Computed values

Calculations on a Zn atom (bonded to 4 O at 1.96 to 2.15 Å) in a-GaZnO (Ga:Zn = 1:5) (defect-free, melt-quenched sample 7) with r2SCAN with semicore states (remark: such values missed their lab check; a learned potential made the glass) yield a ⁶⁷Zn NQCC (C_Q) of -15.1 MHz. Calculations on the etch step *Mo + *NH2 + HF(g) → *Mo-F + NH3(g) (HF turning NH2 into NH3; once the site has reacted with 2 HF) on clean β-Mo₂N(001) surface (cell area 1.44 nm²) with transition-state theory on r2SCAN+rVV10 (remark: not checked against measurements; a barrierless path may exist; a higher saddle may lie on the way; r2SCAN+rVV10's magnetism here may be an artefact; the products lie above the transition state; the surface is metastable, as it has a lower form) yield a base-10 logarithm of the forward rate constant in s⁻¹ at 25 °C, with the adsorbed state as the initial state of 5.6, a base-10 logarithm of the forward rate constant in s⁻¹ at 250 °C, with the adsorbed state as the initial state of 8.8 and a base-10 logarithm of the forward rate constant in s⁻¹ at 600 °C, with the adsorbed state as the initial state of 10.6. With DD-r2SCAN, we obtain for Pd at a substitutional site (Pd(C)) in cubic C in Fd3̄m, No. 227 (μ_tot(q = +2) = 0 μB, μ_tot(q = +1) = 1 μB) a (2+/+) charge transition level above the VBM of 1.06 eV and a (2+/+) charge transition level below the CBM of 4.52 eV. Calculations on the gas-phase abstraction MoO2(acac)2 + CH3 → MoO2(CH3C(O)CHC(CH2)O)(acac) + CH4 (acac: acetylacetonate) with transition-state theory with Eckart tunneling on r2SCAN-D4//ωB97X-D3(BJ) (remark: not checked against measurements) yield a decadic logarithm of the reaction rate constant in cm³ per molecule per second at 100 °C in the high-pressure limit of -15.5, a decadic logarithm of the reaction rate constant in cm³ per molecule per second at 200 °C in the high-pressure limit of -15.1, a decadic logarithm of the reaction rate constant in cm³ per molecule per second at 300 °C in the high-pressure limit of -14.8 and a decadic logarithm of the reaction rate constant in cm³ per molecule per second at 400 °C in the high-pressure limit of -14.6. With r²SCAN, we obtain for Zn at the coincidence interface of Cu(111) with Al-terminated wurtzite AlN(0001) (substituting on the most compressed Cu site, one solute atom per 0.72 nm², matched at 13:9 surface cells, rotated by 13.9°, AlN strained by -2.2% and -2.2%) (remark: not checked against measurements; an idealized interface, with no sites tried inside the AlN) an E_seg relative to a substitutional site in bulk Cu (negative if bound) of 0.05 eV. With r²SCAN, we obtain for B diffusion along the coincidence interface of Cu(111) with Ta-terminated WC-type TaN(0001) (4:3 coincidence cell, rotation angle 30°, TaN strained by -0.6% and -0.6%) (remark: this method missed its lab check; an idealized interface) a segregation energy from the Cu lattice interior, most stable bulk site as reference (negative = stable segregation) of -1.47 eV. Calculations on near-interface O vacancy in HfO₂/GaN(0001) (amorphous HfO₂ on GaN(0001̄) (N face), interface no. 2, 1.5 Å from the interface into the HfO₂, site with 3 Hf nearest neighbours) with TASK (remark: one site in one model; one charge is only metastable; the glass itself may hold the carrier; the defect moves or rebonds away from this site; the same calculation in HSE06 missed its lab check) yield a thermodynamic charge-state transition energy (0/-1) from the valence band top of GaN of 3.62 eV. With RPBE, we obtain for an O vacancy near the interface of orthorhombic Hf0.5Zr0.5O2(100) on amorphous Al2O3 (5.9 Å into the orthorhombic Hf0.5Zr0.5O2 from interface 1, total charge 0, reaction: among the atoms of the O vacancy + H2, a step that breaks Zr-H and Hf-H and forms Hf-H) (remark: one path at one site in one model; a more direct path may be much lower; the start was held apart, and is no minimum; a doubtful saddle; no saddle lies above both ends; not checked against measurements) an energy barrier from the initial state to the transition state of 0.00 eV. Calculations on a F-for-C substitution next to a Mg-for-Si substitution (F(C)–Mg(Si)) in 4H-CSi (4H polytype, charge 0, spin 1/2, on the hexagonal site of C and the quasi-cubic site of Si, about C1 symmetry, nucleus: Mg with 1 F at 2.06 Å and 3 C at 2.06 to 2.07 Å, part of the defect, 3.26 Å from the atom with the most spin) with DD-PBE0 on HSE06 geometries (remark: this charge is never the stable one; the isotropic part lacks core polarization) yield a ²⁵Mg Fermi contact term a_iso of -1.19 MHz and a ²⁵Mg axial hyperfine parameter b (A∥ = a + 2b) of -0.59 MHz. With BEEF-vdW on rev-vdW-DF2 geometries, we obtain for an ordered monolayer of the carboxylic acid C11H5F17O2 (R-COOH → RCOO* + H*, R = 1H,1H,2H,2H-perfluorodecyl, H* on a surface anion) on bare hexagonal La2O3(0001) (remark: not checked against measurements; a small difference, which magnifies errors; at one density or more, includes a rearrangement of the surface) an energy change per molecule added on taking the packing density from 2.49 to 2.99 per nm² (negative if energy is released) of -2.1 eV and an energy change per molecule added on taking the packing density from 2.99 to 3.74 per nm² (negative if energy is released) of -3.6 eV. With r²SCAN, we obtain for a Zn atom (bonded to 4 O; 3.08 Å from the defect) at interstitial H (charge +1; as a hydroxyl; nearest metals In at 2.6 Å, Zn at 2.7 Å, In at 2.8 Å, In at 2.8 Å and Ga at 2.9 Å) in amorphous mixed oxide of indium, gallium and zinc in the atomic proportions 5:1:6 (remark: such values missed their lab check; a learned potential made the glass) a ⁶⁷Zn NQCC (C_Q) of 9.1 MHz and an EFG asymmetry parameter η of 0.43. Calculations on the reaction Ru(Me-amd)2(CO)2* → Ru(CH3NC(CH3)NCH2)(Me-amd)(CO)2* + H* on Ru(0001) (Me-amd: N,N'-dimethylacetamidinate) with optB88-vdW//rev-vdW-DF2 (remark: the same calculation in rev-vdW-DF2 missed its lab check) yield a transition-state energy relative to the adsorbed reactant of 0.49 eV and a transition-state energy referenced to the vapour-phase reactant of -4.12 eV. Calculations on the conversion of Rh(CH₂CHCH₂)(CO)₂(g) + 4 O₂(g) into elemental Rh(s) + 5 CO₂(g) + 5/2 H₂(g) with RPBE//rev-vdW-DF2 (remark: this method missed its lab check, putting depositions too far uphill) yield an electronic energy of reaction of -16.51 eV, a Gibbs reaction energy at 200 °C, all gases at 1 bar each of -17.83 eV, a Gibbs reaction energy at 300 °C, all gases at 1 bar each of -18.04 eV and a Gibbs reaction energy at 400 °C, all gases at 1 bar each of -18.26 eV. With PW6B95-D3(BJ)//ωB97X-D3(BJ), we obtain for the protolysis of Rh(MeCp)(C6H8) with PH₃ in the gas phase, yielding Rh(PH₂)(C6H8) + MeCpH (MeCpH: 1-methylcyclopentadiene, chd: 1,3-cyclohexadiene) (remark: the same calculation in ωB97M-V missed its lab check on transition metals' reaction enthalpies) a ΔHr(T = 298 K) of 170.3 kJ/mol. Calculations on a C atom (bonded to H, O and 2 C; one of 4 alike) of intact adsorbed Zr(OiPr)4 on hydroxylated α-cristobalite SiO₂(101) (single silanols, 4.9 OH/nm²) (θ = 0.61 nm⁻²) with r2SCAN+rVV10 (remark: at best metastable, as a reacted form is lower) yield a bonded C–H distance of 1.10 Å, a bonded C–O distance of 1.41 Å, a bonded C–C distance of 1.52 Å and a z coordinate relative to the highest non-hydrogen atom of the slab without adsorbate of 2.2 Å. With r2SCAN+rVV10, we obtain for a shorted capacitor of wurtzite GaN (0001) between NiO2-ended LaNiO3(001) electrodes (8 cation planes thick, cubic perovskite LaNiO3 strained to fit the film, single domain) (remark: not checked against measurements) a bulk value of the average out-of-plane cation–anion polar shift of 0.64 Å. With rev-vdW-DF2, we obtain for N₂H₄* → 2 NH₂* on C₆H₆-precovered Mo(110) (1.7 C₆H₆/nm²) (A = 1.75 nm²) (remark: this method missed its lab check on clean surfaces' barriers) a transition-state energy relative to the adsorbed reactant of 0.21 eV and a reverse activation barrier from the separately adsorbed products of 3.04 eV. Calculations on gaseous Zn(acac)2 (name: bis(acetylacetonato)zinc) with binary-encounter-Bethe (BEB) theory on G0W0 levels//ωB97X-D3(BJ) (remark: not checked against measurements) yield a total electron-impact ionization cross section at 70 eV of 32.6 Å², a total electron-impact ionization cross section at 100 eV of 32.8 Å², a total electron-impact ionization cross section at 200 eV of 27.7 Å², a total electron-impact ionization cross section at 500 eV of 17.3 Å² and a total electron-impact ionization cross section at 1000 eV of 10.8 Å². With r2SCAN+rVV10//rev-vdW-DF2, we obtain for the reaction Ir(C2H4)2(acac)* → Ir(C2H4)2* + acac* on Ir(111) precovered with 15.5 Zn per nm² (1.61 nm² cell, acac: acetylacetonate) (remark: the same calculation in rev-vdW-DF2 missed its lab check on clean surfaces' barriers; the barrier may be far too high, as the path may not begin at the reactant's lowest pose; the saddle is mainly another motion than the bond's breaking; it binds differently on the clean surface) a coverage-induced shift of the transition-state energy from its clean-surface value, both relative to the gas phase of 1.92 eV. Calculations on an O atom (of a hydroxyl; neighbours Ga at 1.92 Å (which has 4 O), Ga at 1.98 Å (4 O); H at 0.977 Å; 0.98 Å from the defect) at interstitial H (charge +1; as a hydroxyl; nearest metals Ga at 2.4 Å, Ga at 2.5 Å, Ga at 2.5 Å, Ga at 2.6 Å and In at 3.2 Å) in a-InGaO (In:Ga = 1:1) with r²SCAN (remark: such values missed their lab check; a learned potential made the glass) yield a ¹⁷O quadrupolar coupling constant C_Q of 6.13 MHz and an EFG asymmetry parameter η of 0.73. With HSE06 ΔSCF on r2SCAN+rVV10 geometries, we obtain for a W atom (in F4W; bonded to 4 F, and to 2 O of the surface) of the adsorbed product of the step WF5* → WF4* + F* (earlier: WF6 dissociates at its bond to F) on bare wurtzite ZnO(10-10) (coverage 0.75 per nm²) (remark: its lab check passed, but had no case like this; its calibration, in a metal, may not carry over; the product may have lower forms; less sure, as electrons probably drifted into a level that the hole pulls down; functionals disagree widely; less sure for a transition metal in a compound) a binding energy Eb of the tungsten 4f7/2 level with respect to the vacuum level of the surface without adsorbates (calibrated to one measured line) of 42.18 eV. Calculations on a C atom (bonded to H, 2 C and Pt; one of 3 alike) of intact adsorbed Pt(MeCp)Me3 on bare amorphous InGaZnO₄ substrate (θ = 0.86 nm⁻²) with r2SCAN ΔSCF on r2SCAN+rVV10 geometries (remark: not checked against measurements; one small patch, and a learned potential made the glass) yield a core-level C 1s binding-energy shift (relative to C bonded to H, 2 C and Pt in gaseous Pt(MeCp)Me3, a mean over 3 such atoms) of 0.69 eV, an initial-state part of the C 1s shift (relative to C bonded to H, 2 C and Pt in gaseous Pt(MeCp)Me3, a mean over 3 such atoms) of 1.74 eV and a final-state (screening) part of the C 1s shift (relative to C bonded to H, 2 C and Pt in gaseous Pt(MeCp)Me3, a mean over 3 such atoms) of -1.05 eV. With transition-state theory with Eckart tunneling on ωB97M-V//ωB97X-D3(BJ), we obtain for the protolysis of Rh(MeCp)(C6H8) with CH₃OH in the gas phase, yielding Rh(CH₃O)(C6H8) + MeCpH (MeCpH: 1-methylcyclopentadiene, chd: 1,3-cyclohexadiene) (remark: this method missed its lab check on rates) a decadic logarithm of the reaction rate constant in cm³ per molecule per second at 100 °C in the high-pressure limit of -33.5, a decadic logarithm of the reaction rate constant in cm³ per molecule per second at 200 °C in the high-pressure limit of -29.1, a decadic logarithm of the reaction rate constant in cm³ per molecule per second at 300 °C in the high-pressure limit of -26.4 and a decadic logarithm of the reaction rate constant in cm³ per molecule per second at 400 °C in the high-pressure limit of -24.5. Calculations on a Ga atom (neighbours O at 1.82, 1.89 and 1.90 Å; H at 1.56 Å; nearest metal Zn at 2.83 Å; 1.56 Å from the defect) at interstitial H (charge -1; as H on metal; nearest metals Ga at 1.6 Å, Ga at 2.4 Å, Zn at 3.0 Å, Zn at 3.2 Å and Zn at 3.3 Å) in a-GaZnO (Ga:Zn = 1:2) with r²SCAN (remark: not checked against measurements; a learned potential made the glass; usually not the lowest form at this charge; includes a lasting rearrangement of the glass; without the cell's charged background, about 0.2 eV higher per unit of positive charge; with the core hole its sign may differ) yield a ΔEB(Ga 1s, initial state) with respect to the pristine-film Ga average of -0.09 eV and an initial-state contribution to the Ga 1s binding energy shift, referenced to the same atom with no defect present of -0.15 eV.